Simulation summary

At the MS2 level, AgGaSeSO<sub>8</sub> (Cm) (remark: doubtful: it includes the strain energy of another functional's geometry) shows an energy relative to the composition-weighted average of AgGaSe<sub>2</sub>O<sub>8</sub> and AgGaS<sub>2</sub>O<sub>8</sub> in their C2/m forms of 6.328 meV atom⁻¹.